formula	symmetry	case	method	result
orthorhombic HfNiSi$_{2}$	Pmn2$_{1}$, orthorhombic	(100) surface, d$_{slab}$ = 5.8 Å	DFT-PBE	average nearest-neighbour interatomic distance 2.451 Å; film thickness (nucleus to nucleus) 4.173 Å; separation of the closest pair of atoms 2.316 Å
orthorhombic Ti$_{3}$MoSi$_{4}$	Pmmm, orthorhombic	Nb$_{\mathrm{Mo}}$ center, biaxially strained by -1.5% in the ordered crystal's own (010) plane, 1 out of 4	RPBE	near-Fermi-level density of states (DOS, window half-width ≈ 0.4 eV) 0.595 states/eV per atom